Simulation summary

Q: What does PBE+D3 give for ordered Cs0.5Rb0.5H [No. 166]?
A: The wavenumber of the lowest-lying optical phonon at the Brillouin zone centre (negative if imaginary) is 41.28 cm-1.

Task: estimate the SevenNet-l3i5 (machine-learned potential) result for rutile TiO2 [P42/mnm] (-1.5% biaxial strain in the (001) plane).
Answer: wavenumber of the lowest-lying optical phonon at the Brillouin zone centre (negative if imaginary) -135.7 cm-1

Q: What does SevenNet-l3i5 (machine-learned potential) give for Ba2SrTi3O9 [No. 65]?
A: The wavenumber of the lowest-lying optical phonon at the Brillouin zone centre (negative if imaginary) is -204.2 cm-1.

Task: estimate the SevenNet-0+D3(BJ) (machine-learned potential) result for ScCu2InO4 [No. 12].
Answer: wavenumber of the lowest-lying optical phonon at the Brillouin zone centre (negative if imaginary) 56.81 cm-1